Computed values

| formula | space group | theory | result |
|---|---|---|---|
| GeO2N | Pm | r2SCAN+rVV10 and r2SCAN | Fröhlich polaron constant α of conduction electrons 2.50; binding energy of the electron polaron 152 meV; polaron effective mass m*p (electron) 1.7 m0; hole Fröhlich parameter αh 5.31; polaronic binding energy of a hole 340 meV; mean longitudinal optical phonon energy 59 meV |
| RuSbAs | #31 | r2SCAN | Fröhlich polaron constant α of conduction electrons 0.332; binding energy of the electron polaron 10 meV; polaron effective mass m*p (electron) 0.79 m0; mean longitudinal optical phonon energy 31 meV |
| LiPF6 | R-3 | r2SCAN | Fröhlich polaron constant α of conduction electrons 4.11; binding energy of the electron polaron 314 meV; polaron effective mass m*p (electron) 2.1 m0; mean longitudinal optical phonon energy 72 meV |
| In(NH₃)(NH₂)F₂ | #14 | r2SCAN+rVV10 and r2SCAN | Fröhlich polaron constant α of conduction electrons 2.47; binding energy of the electron polaron 122 meV; polaron effective mass m*p (electron) 0.72 m0; hole Fröhlich parameter αh 6.47; mean longitudinal optical phonon energy 48 meV |
| YOF | Pbca | r2SCAN | Fröhlich polaron constant α of conduction electrons 4.50; binding energy of the electron polaron 318 meV; polaron effective mass m*p (electron) 5.8 m0; hole Fröhlich parameter αh 5.19; polaronic binding energy of a hole 372 meV; mean longitudinal optical phonon energy 66 meV |
| ordered CuAlSe₁.₅S₀.₅ | #5 | r2SCAN | Fröhlich polaron constant α of conduction electrons 0.256; binding energy of the electron polaron 11 meV; polaron effective mass m*p (electron) 0.19 m0; hole Fröhlich parameter αh 0.537; polaronic binding energy of a hole 24 meV; mean longitudinal optical phonon energy 44 meV |
| TaCl₄ | #12 | r2SCAN+rVV10 and r2SCAN | Fröhlich polaron constant α of conduction electrons 3.06; binding energy of the electron polaron 82 meV; polaron effective mass m*p (electron) 5.0 m0; hole Fröhlich parameter αh 10.0; mean longitudinal optical phonon energy 25 meV |
| Cu2SiTe2Se | Cmc21 | r2SCAN | Fröhlich polaron constant α of conduction electrons 0.142; binding energy of the electron polaron 4.6 meV; polaron effective mass m*p (electron) 0.47 m0; hole Fröhlich parameter αh 0.161; polaronic binding energy of a hole 5.2 meV; h⁺ polaron eff. mass 0.58 m0 |